First-principles data

amorphous InGaZnO4 quenched at 270 K/ps, Ga atom (bonded to 5 O at 1.90 to 2.11 Å), defect-free, quenched sample 4 | LAK on r2SCAN geometries (remark: such values missed their lab check; a learned potential made the glass) | ⁷¹Ga quadrupole coupling C_Q (eQV_zz/h): -11.1 MHz
amorphous multicomponent oxide with In, Ga and Zn cations in a mole ratio of 3:2:1, In atom (bonded to 5 O; 3.28 Å from the defect) at interstitial H (charge -1; as H on metal; nearest metals In at 1.9 Å, In at 1.9 Å, Zn at 2.7 Å, In at 3.2 Å and In at 3.3 Å) | DFT (r2SCAN) (remark: such values missed their lab check, which had only other elements; a learned potential made the glass; usually not the lowest form at this charge) | ¹¹⁵In nuclear quadrupole coupling constant (C_Q): -100 MHz | asymmetry parameter η of the electric field gradient tensor: 0.57
Ge(100)-(2×1), with one OH and one H on each dimer, and every OH on the same side of the row, etch step (*Ge)2(*GeH)Ge(OH) + HF(g) + H2O(g) → (*Ge)2(*GeH)GeF + H2O(g) + H2O(g) (HF replacing OH, with H2O as the proton's relay), at a site where one Ge atom starts bonded to O at 1.80, Ge at 2.44, Ge at 2.45, Ge at 2.51 Å, 1.28 nm² cell | transition-state theory on ωB97M-V//r2SCAN+rVV10 (remark: r2SCAN+rVV10 missed its lab check on barriers; the products lie above the transition state) | log10 of the rate coefficient in s⁻¹ for crossing the activation barrier from the adsorbed state, 25 °C: 2.8 | log10 of the rate coefficient in s⁻¹ for crossing the activation barrier from the adsorbed state, 250 °C: 6.9 | log10 of the rate coefficient in s⁻¹ for crossing the activation barrier from the adsorbed state, 600 °C: 9.0
aqueous equilibrium [HfF5(H2O)2]⁻ + F⁻ ⇌ [HfF6]²⁻ + 2 H2O | DLPNO-CCSD(T)/CBS//B3LYP-D4 plus ωB97M-V/SMD solvation with no outer waters (remark: the same calculation in ωB97M-V/SMD missed its lab check; the method's mean absolute error on like measurements is 9.5 log units) | binding constant expressed as log10 K at 25 °C: 21.7
the reaction TiI* + H* → Ti* + HI* on Al-terminated γ-TiAl(110) | RPBE//rev-vdW-DF2 (remark: no saddle was found on the path; the top lies below the separated reactants or products) | top of the proposed energy profile, referenced to the individually adsorbed reactants: 2.42 eV
clean Si(111)-2×2 with adatoms, band of the wag of SiH2 bonded to Cl and Si (one mode per cell) at the reacting site after the step SiH2Cl2(g) → SiH2Cl* + Cl* (at an adatom and the nearest rest atom (bare Si and bare Si)), 1.5 nm² cell | rev-vdW-DF2 (remark: the product may have lower forms) | harmonic frequency ω: 764 cm-1
amorphous SiO2 with 4.1 OH/nm², reaction [CHO2]* + Ru(EtCp)2 → EtCp* + [CHO2]Ru(EtCp) (Ru(EtCp)2 = bis(ethylcyclopentadienyl)ruthenium) at a full inhibitor layer of HCOOH (bound by HCOOH + OH* → CHO2* + H2O; 4.1 per nm²), 1.45 nm² cell, gas at 10 Pa | transition-state theory on optB88-vdW//r2SCAN+rVV10 (remark: not checked against measurements; from a constrained structure, not a true saddle; one patch of a glass that a learned potential made; the slab has a lower form; with estimated vibrations) | Arrhenius activation energy referenced to the adsorbed state at 250 °C: 3.22 eV | log10 k_fwd (k_fwd in s⁻¹, adsorbed reactant) at 250 °C: -19.9 | log10 of the rate constant of the reverse reaction in s⁻¹ at 250 °C: 1.7 | log10 γ (γ = reaction probability per collision) at 250 °C: -29.1
gaseous BF2Cl⁺, doublet, cation of: chlorodifluoroborane | ωB97X-D3(BJ) | Hirshfeld charge on B: 0.51 e | q_Hirshfeld per F atom: -0.04 e | Hirshfeld charge on Cl: 0.57 e | Hirshfeld atomic spin population of boron: 0.02 | integrated spin density on each F atom (Hirshfeld partitioning): 0.01 | Hirshfeld atomic spin population of chlorine: 0.95
gaseous AcOEt⁺, doublet, cation of: ethyl acetate | ωB97X-D3(BJ) | zero-point vibrational energy: 3.178 eV
dissociative electron ionisation of an isolated As(NH2)2 molecule into As(NH2)⁺, neutral NH2 and 2 outgoing electrons | CCSD(T)//ωB97X-D3(BJ) (remark: not checked against measurements) | 0 K thermochemical threshold energy: 10.29 eV
bare RuAl(110), surface Ru atom (bonded to 6 Al and 4 Ru, and to Ti and I of the adsorbate; 0.1 Å above the adsorbate-free surface's top heavy atom; one of 2 alike) beside reacted TiI4 (split into I3Ti (on Al and Ru) and I (on Al and Ru)), coverage 1.00 per nm² | RPBE ΔSCF on r2SCAN+rVV10 geometries (remark: its lab check passed, but had no case like this; its calibration, in a metal, may not carry over; other products may be lower) | BE(Ru 3d5/2) relative to the Fermi edge with single-line experimental calibration: 279.16 eV
amorphous multicomponent oxide with In, Ga and Zn cations in a mole ratio of 2:2:1, O atom (bonded to 3 In; 3.85 Å from the defect) at interstitial H (charge -1; as H on metal; nearest metals Zn at 1.6 Å, In at 2.0 Å, In at 3.3 Å, Ga at 3.4 Å and In at 3.6 Å) | DFT (r2SCAN) (remark: such values missed their lab check; a learned potential made the glass; usually not the lowest form at this charge; includes a lasting rearrangement of the glass) | nuclear quadrupole coupling constant C_Q of ¹⁷O: 4.48 MHz | asymmetry parameter η of the electric field gradient tensor: 0.04